Computed values

Q: What does SevenNet-l3i5 (machine-learned potential) give for the neutral O_{i} defect in Ti3GeO8 (P2, no. 3) (24-site supercell, all Δμ = 0 relative to the elemental phases)?
A: The formation energy is 2.0 eV.